Computed values

compound	symmetry	method	formation energy referenced to the Pna21 phases of AgInS2 and AgInSe2 [meV atom⁻¹]
ordered AgInSe1.5S0.5	No. 7	HSE	0.642